First-principles data

Compound  Symmetry  Case  Theory  Remark  Result  lab value
La3O4At  P4/mmm  -  SG4  doubtful  directionally averaged hole effective mass (harmonic mean) 2.284 m_0  -
Mg2RhAl3  R-3m  -  M06-SX  -  density of states N(E) averaged over approximately E$_F$ ± 0.2 eV 0.189 states/eV per atom  -
Ag$_2$Ni$_2$AsP  P4mm  -  DFT-PBEsol  without LO-TO splitting  highest optical phonon frequency at Γ 311 cm⁻¹  -
iron monosulfide (FeS)  P4/nmm  uniaxial [100] strain of -2%  r²SCAN+D3(BJ)  -  lattice constant c 4.999 Å; mass density 4.659 g/cc; average nearest-neighbor distance ⟨d$_{NN}$⟩ 2.134 Å; shortest Fe–neighbor distance in the first coordination shell 2.134 Å; maximum distance from Fe to its first-shell neighbors 2.151 Å; average transverse strain 0.841 %  unstrained FeS (mackinawite, P4/nmm): a = 3.68, c = 5.04 Å, density 4.3 g/cm³ (natural mineral, minor Ni, calculated from X-ray cell)
GdFe$_2$Si$_2$  I4/mmm  -  LDA (VWN)  -  total magnetic moment per atom 1.4 μB/atom  -
SrTa$_2$S$_6$  P$\bar{3}$1m  -  DFT-PBEsol  -  enthalpy of formation -1.2 eV/atom  -
AuCuSi  F-43m  -  DFT (LDA)  without LO-TO splitting  highest optical phonon frequency at Γ 300 cm⁻¹  -
Zr$_2$CSb  P6$_3$/mmc  -  DFT-r2SCAN  -  enthalpy of formation -0.9 eV/atom  -
CaAlSi  Imma  -  PET-OMAD-S (machine-learned potential)  -  bulk modulus B$_0$ 64 GPa  -
YScCS  P$\bar{3}$m1  -  DFT-r2SCAN  -  calculated bandgap 0.2 eV  -
AgSnSb  F$\bar{4}$3m  uniaxial [001] strain of +2.25%  DFT-PBEsol  without LO-TO splitting  highest optical phonon frequency at Γ 113 cm⁻¹  -
Zn3CdAt8  P-3m1  -  PET-MAD-S 1.6+D3(BJ) (machine-learned potential)  -  volume per atom 34 Å³/atom  -
Zr3TiN4O2  Cm  -  DFT-HSE06  -  enthalpy of formation -2.2 eV/atom  -
GaAl$_2$BN$_4$  P3m1  -  DFT-PBEsol  -  single-crystal elastic constant C13 101.0 GPa; single-crystal elastic constant C33 518.9 GPa; single-crystal elastic constant C44 99.56 GPa; polycrystalline Poisson's ratio ν (Hill average) 0.314; estimated Vickers hardness (empirical correlation) 13.97 GPa; longitudinal sound velocity v$_l$ (polycrystalline) 9.089 km/s  -
VIn3O4Cl4  Fmm2  -  MACE-MPA-0+D3(BJ) (machine-learned potential)  -  shear modulus (VRH average) 18.52 GPa; Hill Young's modulus E$_H$ 44.39 GPa; polycrystalline Poisson's ratio ν (Hill average) 0.198  -
dibismuth triselenide (Bi$_2$Se$_3$)  P2$_1$/m  -3% (100) biaxial strain  DFT-PBEsol  -  calculated bandgap 0.8 eV  unstrained Bi2Se3 (tetradymite, R-3m): band gap 0.27 eV (298 K)
Ru2Si  P-62m  -  DFT-r2SCAN  -  density of states N(E) averaged over approximately E$_F$ ± 0.2 eV 0.662 states/eV per atom  -
PbWF$_6$  R$\bar{3}$  -  BEEF-vdW  doubtful: it includes the strain energy of another functional's geometry  enthalpy of formation -2.4 eV/atom  -
Zr$_2$S  P6$_3$/mmc  -  HSEsol  without LO-TO splitting  highest optical phonon frequency at Γ 341 cm⁻¹  -
Li$_2$SrS$_2$  P$\bar{3}$m1  -  PET-OMat-S (machine-learned potential)  -  volume per atom 21 Å³/atom  -
Y$_2$PtSi  Amm2  -  DFT-HSE06  -  calculated bandgap 0.0 eV  -
YBiO2Se  I4mm  -  HISS  -  calculated bandgap 2.7 eV  -
Y2ScAl6  P6/mmm  -  DFT-PBEsol  -  intrinsic resistivity at 300 K 19 micro-ohm cm  -
ordered Sn$_{0.375}$Ge$_{0.375}$Si$_{0.25}$  R3m  -  DFT-r2SCAN  -  lowest optical phonon frequency at Γ (imaginary shown as negative) 35.64 cm⁻¹  -
Na$_2$YAgI$_5$Br  P1  -  TM  doubtful: it includes the strain energy of another functional's geometry  enthalpy of formation -1.4 eV/atom  -
RuRh$_3$  I4/mmm  -  PET-MAD-S 1.6 (machine-learned potential)  -  single-crystal elastic constant C44 197.2 GPa; polycrystalline Poisson's ratio ν (Hill average) 0.242; longitudinal sound velocity v$_l$ (polycrystalline) 6.098 km/s; transverse acoustic velocity v$_T$ in polycrystalline form 3.556 km/s; elastic-constant Debye temperature T$_D$ 492.2 K  Rh0.75Ru0.25 (alloy, Fm-3m): Debye temperature 396.9 K (calorimetric, from 1.4 to 4.2 K data, low-temperature specific heat)
Pd2PtAl  P4/mmm  -  SG4  -  lowest optical phonon frequency at Γ (imaginary shown as negative) 107.5 cm⁻¹  -
Cs2TeCl4I2  I4/m  -  DFT-PBEsol  -  bulk modulus B$_0$ 11 GPa  -
Sc$_4$Au$_4$SnGe$_3$  P$\bar{4}$3m  -  DFT-PBEsol  doubtful: the gap is so narrow that the bands may be inverted  average electron effective mass 0.58 m_0  -
Cd$_6$MgSe$_3$Te$_4$  R3m  -  DFT-PBEsol  -  single-crystal elastic constant C33 71.32 GPa; single-crystal elastic constant C44 12.22 GPa; polycrystalline Poisson's ratio ν (Hill average) 0.355; longitudinal sound velocity v$_l$ (polycrystalline) 3.393 km/s; transverse acoustic velocity v$_T$ in polycrystalline form 1.609 km/s; elastic-constant Debye temperature T$_D$ 171.0 K  -
K$_4$H$_2$ClBr  P2/m  -1.5% (001) biaxial strain  PBEsol+D3  -  calculated lowest direct bandgap 3.770 eV  -
Sr$_4$CoAu  P4/mmm  -  DFT-r2SCAN  -  total magnetic moment per atom 0.3 μB/atom  -